Computed values

## chalcopyrite ZnSnAs₂ (No. 122), sulfur-for-arsenic substitution, doped with 25% sulfur
TPSS results
calculated energy gap between occupied and unoccupied states: 0.000 eV

## monoclinic ordered In₀.₄Ga₀.₆Sb (No. 8), lead-for-indium substitution (site 2 of 2), sublattice concentration 1/6
r²SCAN results
calculated energy gap between occupied and unoccupied states: 0.000 eV

## In2PAs (R3m)
PBE+D3 results
calculated energy gap between occupied and unoccupied states: 0.000 eV

## α-GeTe (No. 160), neutral antisite germanium on the tellurium sublattice, biaxially strained by -1.6% in the (0001) plane, cell of 32 atoms
PW91 results
calculated energy gap between occupied and unoccupied states: 0.000 eV

## BiSbSe2Te (Cm), S substituting for Se (site 1 of 4), 1 in 12
DFT-LDA results
calculated energy gap between occupied and unoccupied states: 0.186 eV

## rhombohedral ordered Ba₀.₅Sr₀.₅TiO₃ (No. 160), iron-for-titanium substitution (site 2 of 2), sublattice concentration 1/8
HSE results
calculated energy gap between occupied and unoccupied states: 0.000 eV
total spin magnetic moment of the cell: 4 μB
maximum site-projected spin moment: 3.561 μB

## tetragonal Pb₃SnS₄ (No. 123), bismuth-for-sulfur substitution (next to 2 Pb and 4 Sn), doped with 6.25% bismuth
GGA-PBE results
calculated energy gap between occupied and unoccupied states: 0.000 eV

## monoclinic BiSb₃Se₃Te₃ (No. 8), zinc-for-antimony substitution (site 1 of 3), sublattice concentration 1/9
PBE+D3(BJ) results
calculated energy gap between occupied and unoccupied states: 0.000 eV

## trigonal Cd₃Hg₃S₃Te₂Se (No. 157), gold-for-mercury substitution, sublattice concentration 1/9
GGA-PBE results
calculated energy gap between occupied and unoccupied states: 0.000 eV

## orthorhombic Cd₂SbTaAs₄ (No. 25)
r²SCAN results
calculated energy gap between occupied and unoccupied states: 0.000 eV

## triclinic ordered Sb₂Se₁.₅Te₁.₅ (No. 2), phosphorus-for-selenium substitution (3-fold site), sublattice concentration 1/9
PBE+D3(BJ) results
calculated energy gap between occupied and unoccupied states: 0.000 eV

## ordered Hf₀.₅Ti₀.₅Te₂, neutral vacancy on the hafnium sublattice in a sheet, 36 atoms per supercell
HSE results
calculated energy gap between occupied and unoccupied states: 0.000 eV

## tetragonal ordered In₀.₅Ga₀.₅Te (No. 140)
HSE results
calculated energy gap between occupied and unoccupied states: 0.039 eV

## trigonal CdZn₂O₃ (No. 156), indium-for-cadmium substitution, sublattice concentration 1/4
PBE+D3(BJ) results
calculated energy gap between occupied and unoccupied states: 0.000 eV

## In5NP2As2 (Cm)
r²SCAN results
calculated energy gap between occupied and unoccupied states: 0.000 eV

## kesterite-type Cu₂ZnGeSe₄
GGA-PBE results
calculated energy gap between occupied and unoccupied states: 0.084 eV